Crystal	Symmetry	System	Functional	Result
W2CoCu	P4/mmm	-	r²SCAN	E_f 0.52 eV per atom
Mg2Cu	Fddd	uniaxial [010] strain of +1%	LDA	density of states N(E) averaged over approximately E_F ± 0.4 eV 0.313 states/eV per atom
wurtzite beryllium telluride	-	uniaxial [11-20] strain of -0.75%	PBEsol	avg. transverse strain ε_T 0.148 %
WMo3S7Se	P3m1	biaxially strained by +1% in the (0001) plane	PBE+D3(BJ)	a-axis lattice constant 3.197 Å; lattice parameter c 24.28 Å; crystallographic density D_x 5.987 g/cm3; nearest-neighbor distance averaged over all atoms 2.419 Å; min. Mo–1NN distance 2.401 Å; d_max from Mo to its first coordination shell 2.519 Å